First-principles data

At the r²SCAN+rVV10 level, rhombohedral AuSb₃ (space group No. 166) shows a crystal density of 9.15 g/cm³, an energy relative to competing phases of 43 meV per atom, a crystal binding energy relative to isolated atoms of 3.05 eV atom⁻¹ and a density of states at the Fermi energy of 0.45 per eV per atom.
At the DFT-PBEsol level, V4Mo3Al (space group P4/mmm) shows a G of 72 GPa and a Young's modulus (Y) of 193 GPa.
At the BEEF-vdW, on RPBE's structures level, an orthorhombic DyMn₂SiC(112) slab (space group No. 63) shows a H adsorption energy (BEEF-vdW) of -0.93 eV, a N adsorption energy (BEEF-vdW) of -1.53 eV and a BEEF-vdW adsorption energy difference (H minus N) of 0.60 eV.
According to G0W0 from r²SCAN, monoclinic SmHfF₇ (space group No. 4) (remark: 4f levels left out) has a G0W0-corrected r2SCAN minimum direct band gap of 11.57 eV and a difference between the direct and fundamental band gaps (G0W0 from r2SCAN) of 0.03 eV.